DFT results

TM run on Al2ScB6 (P6/mmm, hexagonal) finished: volume = 9 Å³/atom